Within PBEsol at r2SCAN's lattice, a substitutional C impurity at the Si site adjacent to a substitutional P impurity at the Si site in beta-silicon nitride (P63/m, no. 176) (charge -3, C1 symmetry, local vibrational mode: the 3rd highest of 5 found about its light atoms, in a phonon gap) (remark: its lab check passed, but had no case like this; the defect has a further local mode, which wasn't calculated; further local modes may be missing) is found to have a harm. freq. of 797 cm^-1.

Ge on In's site at the inversion domain boundary of the type IDB* on (10-10) in InN (P63mc) (charge +1) was studied in PBEsol on r2SCAN geometries (remark: not checked against measurements), where its segregation energy at the site closest to the fault plane (negative = bound) equals -0.013 eV and its E_seg at the most stable site near the fault, negative for binding equals -0.163 eV.